Calculated properties

Formula & Symmetry & System & Functional & Result \\
\hline
hexagonal zirconium monoxide & - & (10-10) surface, 12.1 Å film & v2-sregTM & density of states within about 0.2 eV of the Fermi energy 0.489 states/eV per atom \\
ordered Ba$_{0.5}$Sr$_{1.5}$VO$_4$ & Amm2 & - & r2SCAN & density of states within about 0.4 eV of the Fermi energy 0.282 states/eV per atom; degree of spin polarisation around E$_F$ 96.27 %; highest spin magnetic moment among all atomic sites 1.054 μB; enthalpy of mixing ΔH$_{mix}$ from the I4/mmm end members Sr$_2$VO$_4$ and Ba$_2$VO$_4$ 15.67 meV per atom \\
Li$_5$HF$_4$ & R-3m & V$_{\mathrm{Li}}$[0] defect (site 2 of 3), 40-atom cell, from the pure elements & r2SCAN & defect formation energy 4.14 eV \\
Al$_3$N$_2$As & P3m1 & Li$_{\mathrm{i}}$[0] defect, 36-atom cell & rev-vdW-DF2 & density of states within about 0.4 eV of the Fermi energy 0.099 states/eV per atom \\